Compound, Symmetry, Case, Theory, Remark, Result
gallium arsenide (GaAs), "F4̄3m, No. 216", "As vacancy at the undissociated screw dislocation, Burgers vector 1/2⟨110⟩, line along ⟨110⟩, core structure: glide set, reconstructed with a double period, one defect per 16.0 Å of line", HSE06 on r2SCAN geometries, not checked against measurements, "stable q (core site, EF − EV = Eg/2) -1 e; stable q (bulk site, EF − EV = Eg/2) 1 e; charge transition level ε(+1/-1) at the dislocation core, relative to the bulk VBM 0.53 eV; charge transition level ε(-1/-3) at the dislocation core, relative to the bulk VBM 1.13 eV; charge transition level ε(+3/+1) in the bulk, relative to the VBM 0.08 eV; charge transition level ε(+1/-1) in the bulk, relative to the VBM 0.80 eV"
an extra Li atom in amorphous GeS2, -, Fermi level at mid-gap, DD-PBE0 on r2SCAN geometries, "not checked against measurements; a learned potential made the glass; the cell was lower at charge 0, which isn't counted; the guest binds to a flaw of the glass in some cells", energetically favored charge state 1 e
silicon carbide (SiC), "F4̄3m, No. 216", "N substituting for Si at the C core of the Lomer edge dislocation, Burgers vector 1/2⟨110⟩, line along ⟨110⟩, glide plane (001), core structure: 5/7 ring, one defect per 12.3 Å of line", HSE06 on r2SCAN geometries, not checked against measurements; the crystal between the cell's cores is strongly sheared, "stable q (core site, EF − EV = Eg/2) 1 e; stable q (bulk site, EF − EV = Eg/2) 1 e; charge transition level ε(+1/0) at the dislocation core, relative to the bulk VBM 1.74 eV; charge transition level ε(+1/0) in the bulk, relative to the VBM 1.86 eV; charge transition level ε(0/-1) in the bulk, relative to the VBM 2.19 eV"
Si, Fd-3m, "interstitial He at the perfect screw dislocation, Burgers vector 1/2⟨110⟩, line along ⟨110⟩, core structure: glide set, reconstructed with a double period, one defect per 15.4 Å of line", HSE06 on r2SCAN geometries, not checked against measurements, "stable q (core site, EF − EV = Eg/2) 0.00 e; stable q (bulk site, EF − EV = Eg/2) 0.00 e"